Simulation summary

crystal & symmetry & system & method & remark & result \\
\hline
ReSeTe & P63mc & - & r²SCAN & - & density of electronic states g(E) within roughly 0.2 eV on either side of the Fermi level 0.856 states/eV per atom \\
MgPb₂Se₄Zn & Pmmm, orthorhombic & - & r²SCAN+rVV10 & - & density of electronic states g(E) within roughly 0.2 eV on either side of the Fermi level 0.131 states/eV per atom \\
Ni3Cu & I4/mmm & - & GGA-PBEsol & - & density of electronic states g(E) within roughly 0.2 eV on either side of the Fermi level 1.260 states/eV per atom; spin polarization near the Fermi level -64.75 %; largest single-site spin moment (m_max) 0.521 μB \\
As₂Ca₃Hg₃Sb & P6̄2m, hexagonal & - & GGA-PBEsol & doubtful & density of electronic states g(E) within roughly 0.2 eV on either side of the Fermi level 0.296 states/eV per atom \\
C15 LuNi₂ & - & at the lattice parameters of PuNi₂ & AM05 & doubtful: a control may not isolate what it is meant to, or may not be quite as described & density of electronic states g(E) within roughly 0.2 eV on either side of the Fermi level 0.520 states/eV per atom \\
Fe₂P₄RhRu & Pm, monoclinic & - & GGA-PBEsol & - & density of electronic states g(E) within roughly 0.2 eV on either side of the Fermi level 0.445 states/eV per atom; spin polarization near the Fermi level 7.35 %; largest single-site spin moment (m_max) 0.148 μB \\
Fe₅InMn₂ & I4/mmm, tetragonal & - & GGA-PBEsol & doubtful & density of electronic states g(E) within roughly 0.2 eV on either side of the Fermi level 1.242 states/eV per atom; spin polarization near the Fermi level 15.57 % \\
NSnTi₂ & P6₃/mmc, hexagonal & +2% (0001) biaxial strain, out-of-plane dimension fixed & N12 & - & density of electronic states g(E) within roughly 0.2 eV on either side of the Fermi level 0.705 states/eV per atom; strain energy per atom 10.96 meV per atom; mean in-plane stress σ∥ (positive = tensile) 6.536 GPa \\
CrPbPt₆ & P4/mmm, tetragonal & - & LDA & - & density of electronic states g(E) within roughly 0.2 eV on either side of the Fermi level 1.125 states/eV per atom; spin polarization near the Fermi level 58.72 %; largest single-site spin moment (m_max) 2.471 μB \\
Pd₂PtSe₃Te₃ & R3, rhombohedral & - & TM & - & density of electronic states g(E) within roughly 0.2 eV on either side of the Fermi level 0.424 states/eV per atom \\
Bi₂HgSn & Fm3̄m, cubic & P = 3 GPa & WC & doubtful & density of electronic states g(E) within roughly 0.2 eV on either side of the Fermi level 0.645 states/eV per atom; average band velocity magnitude at EF 8.388 10⁵ m/s \\
PtSe₃TeZr & Pm, monoclinic & at the lattice parameters of HfZrSe₃Te & MS-B86bl & - & density of electronic states g(E) within roughly 0.2 eV on either side of the Fermi level 0.141 states/eV per atom \\